crystal	space group	case	method	remark	result
InGaZnO4	P2/m, no. 10	Vac_In-Al_Ga complex, q = -3 defect on the In lattice site with d(In–O) = 2.15–2.21 Å (×6), Ga/Zn row-ordered model	r2SCAN meta-GGA	such values missed their lab check, which had only other elements	initial-state ΔBE(In 3d) vs. defect-free crystal (single atom at r = 2.8 Å from defect center) -1.11 eV; initial-state ΔBE(In 3d) vs. defect-free crystal (single atom at r = 2.9 Å from defect center) -1.24 eV; initial-state ΔBE(In 3d) vs. defect-free crystal (single atom at r = 3.7 Å from defect center) -1.21 eV; initial-state ΔBE(Zn 2p) vs. defect-free crystal (single atom at r = 4.2 Å from defect center) -0.70 eV; initial-state ΔBE(In 3d) vs. defect-free crystal (single atom at r = 4.3 Å from defect center) -1.06 eV; initial-state ΔBE(Ga 2p) vs. defect-free crystal (single atom at r = 4.7 Å from defect center) -0.69 eV
ZB InP	-	Vac_P defect, charge state -1	r2SCAN meta-GGA	such values missed their lab check, which had only other elements; one k-point can split like atoms by about 0.3 eV	In 3d BE(defective) − BE(pristine), initial state only, 3-atom mean for the lower-valued of 2 kinds of site at 2.2 Å from the defect centre -0.02 eV; initial-state In 3d core-level binding energy shift relative to the pristine crystal for an atom 2.2 Å from the defect center (higher value of 2 inequivalent site types at that distance) 0.03 eV; average change in phosphorus 2p binding energy from its perfect-crystal value for 4 atoms 3.8 Å from the defect center (initial-state approximation) -0.12 eV; average change in phosphorus 2p binding energy from its perfect-crystal value for 8 atoms 4.2 Å from the defect center (initial-state approximation) -0.34 eV; initial-state ΔBE(In 3d) vs. defect-free crystal (single atom at r = 5.0 Å from defect center) -0.32 eV
bixbyite In2O3	Ia-3, no. 206	Si_In defect, charge q = +1, host site In (CN 6, d(In–O) = 2.18 Å)	r2SCAN meta-GGA	such values missed their lab check, which had only other elements	average change in indium 3d binding energy from its perfect-crystal value for 6 atoms 3.3 Å from the defect center (initial-state approximation) 0.47 eV; average change in indium 3d binding energy from its perfect-crystal value for 3 atoms 3.8 Å from the defect center (initial-state approximation) 0.39 eV
CuAu-type InGaAs2	-	Vac_Ga-Vac_As complex, alternating In and Ga (001) planes (real alloy largely random), charge state 0	r2SCAN meta-GGA	such values missed their lab check, which had only other elements; one k-point can split like atoms by about 0.3 eV	average change in indium 3d binding energy from its perfect-crystal value for 2 atoms 3.7 Å from the defect center (initial-state approximation) 0.76 eV; initial-state ΔBE(Ga 2p) vs. defect-free crystal (single atom at r = 3.8 Å from defect center) 0.55 eV; initial-state ΔBE(In 3d) vs. defect-free crystal (single atom at r = 4.2 Å from defect center) -0.16 eV; average change in indium 3d binding energy from its perfect-crystal value for 3 atoms 4.3 Å from the defect center (initial-state approximation) -0.18 eV; average change in gallium 2p binding energy from its perfect-crystal value for 2 atoms 4.3 Å from the defect center (initial-state approximation) -0.25 eV; average change in indium 3d binding energy from its perfect-crystal value for 2 atoms 5.1 Å from the defect center (initial-state approximation) -0.24 eV